Calculated properties

Calculations on rhombohedral Cu₃RuLa₂ (space group R3̄m, rhombohedral) with r²SCAN yield a bulk resistivity at room temperature of 104.4 μΩ·cm. With r²SCAN, we obtain for trigonal Al₂MgSi₂ (space group P3̄m1, trigonal) (remark: doubtful) a bulk resistivity at room temperature of 74.8 μΩ·cm. With GGA-PBEsol, we obtain for hexagonal ZnW₄GeC₂ (space group P6̄m2, hexagonal) a bulk resistivity at room temperature of 32.9 μΩ·cm. Calculations on cubic Rh₆IrSc (space group Fm3̄m, cubic) with GGA-PBEsol yield a bulk resistivity at room temperature of 8.3 μΩ·cm. Calculations on Zr4NiGe (space group I422) with GGA-PBEsol yield a bulk resistivity at room temperature of 99.4 μΩ·cm. Calculations on Hf3TiCN3 (space group I4mm) with GGA-PBEsol yield a bulk resistivity at room temperature of 18.1 μΩ·cm. Calculations on rhombohedral ordered Ti₀.₅Hf₀.₅C (space group R3̄m, rhombohedral) (on the lattice of TiVC2) with r²SCAN yield a bulk resistivity at room temperature of 7.1 μΩ·cm. Calculations on hexagonal CuNiBaSi (space group P6̄m2, hexagonal) with GGA-PBEsol yield a bulk resistivity at room temperature of 21.8 μΩ·cm. With GGA-PBEsol, we obtain for orthorhombic PtIrLa (space group Imma, orthorhombic) (on the lattice of LaIrNi) a bulk resistivity at room temperature of 31.8 μΩ·cm. Calculations on hexagonal Zr₃C₂As (space group P6₃/mmc, hexagonal) (on the lattice of Ti3C2As) with r²SCAN yield a bulk resistivity at room temperature of 22.1 μΩ·cm. Calculations on tetragonal Cu₅RhPt₂ (space group I4/mmm, tetragonal) with r²SCAN yield a bulk resistivity at room temperature of 10.8 μΩ·cm. With GGA-PBEsol, we obtain for tetragonal RuMoTaV (space group P4mm, tetragonal) a bulk resistivity at room temperature of 12.9 μΩ·cm.